r²SCAN with semicore states run on amorphous oxide of Ga and Zn in the atomic ratio 1:1, O atom (bonded to 3 Ga at 1.86 to 1.90 Å) (the lower in coupling of 2 such), pristine, quenched model 3 (remark: such values missed their lab check; a learned potential made the glass) finished: NQCC C_Q for ¹⁷O = 5.91 MHz
HSE06 on r²SCAN geometries run on a-InGaZnO (In:Ga:Zn = 10:1:1), O atom (bonded to 4 In; 3.44 Å from the defect) at an O vacancy holding two H (charge +2; as one H on metal and a hydroxyl; the missing O was bonded to 3 In and 1 Ga; nearest metals Ga at 1.8 Å, In at 2.2 Å, In at 2.5 Å, In at 2.8 Å and In at 3.6 Å) (remark: such values missed their lab check; a learned potential made the glass; includes a lasting rearrangement of the glass) finished: NQCC C_Q for ¹⁷O = -3.33 MHz
HSE06 on r²SCAN geometries run on amorphous-phase Ga2O3, O atom (bonded to 3 Ga; 3.07 Å from the defect) at an O vacancy (charge 0; the missing O was bonded to 3 Ga; nearest metals Ga at 1.5 Å, Ga at 1.6 Å, Ga at 2.1 Å, Ga at 3.2 Å and Ga at 3.4 Å) (remark: such values missed their lab check; a learned potential made the glass) finished: NQCC C_Q for ¹⁷O = 5.33 MHz
LAK on r²SCAN geometries run on amorphous In-Ga oxide (In:Ga = 3:1), O atom (bonded to 4 In; 3.37 Å from the defect) at interstitial H (charge -1; as a hydroxyl; nearest metals Ga at 2.4 Å, In at 2.6 Å, In at 2.7 Å, In at 2.8 Å and In at 2.9 Å) (remark: such values missed their lab check; a learned potential made the glass; metals trap two of the electrons, and in HSE06 such forms are almost never as stable as charge +1; includes a lasting rearrangement of the glass) finished: NQCC C_Q for ¹⁷O = -2.14 MHz
HSE06 on r²SCAN geometries run on a-InGaZnO (In:Ga:Zn = 2:1:3), O atom (bonded to 2 In and 2 Zn; 3.69 Å from the defect) at interstitial H (charge +1; as a hydroxyl; nearest metals Zn at 2.4 Å, Ga at 2.4 Å, In at 2.4 Å, Zn at 2.6 Å and In at 2.7 Å) (remark: such values missed their lab check; a learned potential made the glass; includes a lasting rearrangement of the glass) finished: NQCC C_Q for ¹⁷O = -2.80 MHz
DFT (r2SCAN) run on amorphous InGaZnO4 of low density (5.53 g/cm³), O atom (bonded to 1 Ga and 3 Zn; 3.49 Å from the defect) at interstitial H (charge +1; as a hydroxyl; nearest metals Zn at 2.4 Å, Ga at 2.7 Å, Zn at 2.8 Å, Ga at 2.8 Å and Zn at 2.9 Å) (remark: such values missed their lab check; a learned potential made the glass) finished: NQCC C_Q for ¹⁷O = 2.90 MHz, asymmetry parameter η of the electric field gradient tensor = 0.74
HSE06 on r²SCAN geometries run on amorphous oxide of In and Zn in the atomic ratio 1:1, O atom (bonded to 4 Zn; 3.35 Å from the defect) at an O vacancy (charge 0; the missing O was bonded to 1 In and 2 Zn; nearest metals Zn at 1.4 Å, Zn at 1.7 Å, In at 1.9 Å, Zn at 3.4 Å and Zn at 3.5 Å) (remark: such values missed their lab check; a learned potential made the glass) finished: NQCC C_Q for ¹⁷O = 3.08 MHz
r²SCAN with semicore states run on amorphous oxide of Ga and Zn in the atomic ratio 1:2, O atom (bonded to 1 Ga and 3 Zn at 1.84 to 2.05 Å), pristine, quenched model 4 (remark: such values missed their lab check; a learned potential made the glass) finished: NQCC C_Q for ¹⁷O = -2.13 MHz
DFT (r2SCAN) run on amorphous oxide of In and Ga in the atomic ratio 2:1, O atom (bonded to 3 In and 1 Ga; 3.17 Å from the defect) at an O vacancy (charge 0; the missing O was bonded to 2 In and 1 Ga; nearest metals Ga at 1.5 Å, In at 1.9 Å, In at 2.4 Å, In at 3.2 Å and Ga at 3.3 Å) (remark: such values missed their lab check; a learned potential made the glass) finished: NQCC C_Q for ¹⁷O = 1.75 MHz, asymmetry parameter η of the electric field gradient tensor = 0.60
LAK on r²SCAN geometries run on a-InGaZnO (In:Ga:Zn = 3:1:2), O atom (neighbours Zn at 2.04 Å (which has 5 O), In at 2.10 Å (5 O), In at 2.18 Å (5 O), In at 2.28 Å (5 O); 2.36 Å from the defect) at an O vacancy (charge +2; the missing O was bonded to 4 In; nearest metals In at 2.3 Å, In at 2.4 Å, In at 2.5 Å, In at 2.6 Å and Ga at 3.5 Å) (remark: such values missed their lab check; a learned potential made the glass) finished: NQCC C_Q for ¹⁷O = 3.74 MHz, asymmetry parameter η of the electric field gradient tensor = 0.56
LAK on r²SCAN geometries run on a-InGaZnO (In:Ga:Zn = 1:4:1), O atom (bonded to 1 In, 2 Ga and 1 Zn; 3.28 Å from the defect) at interstitial H (charge +1; as a hydroxyl; nearest metals Ga at 2.4 Å, Zn at 2.5 Å, Ga at 3.1 Å, Ga at 3.2 Å and Ga at 3.3 Å) (remark: such values missed their lab check; a learned potential made the glass; includes a lasting rearrangement of the glass; the sign means little, as η is near 1) finished: NQCC C_Q for ¹⁷O = -1.44 MHz
HSE06 on r²SCAN geometries run on amorphous In-Ga-Zn oxide (In:Ga:Zn = 3:2:1), O atom (bonded to 1 In and 2 Zn; 2.55 Å from the defect) at interstitial H (charge -1; as a hydroxyl; nearest metals Ga at 2.5 Å, In at 2.6 Å, Zn at 2.6 Å, Zn at 3.0 Å and In at 3.1 Å) (remark: such values missed their lab check; a learned potential made the glass; it may ionize in a larger cell; metals trap two of the electrons, and in HSE06 such forms are almost never as stable as charge +1; includes a lasting rearrangement of the glass) finished: NQCC C_Q for ¹⁷O = 6.43 MHz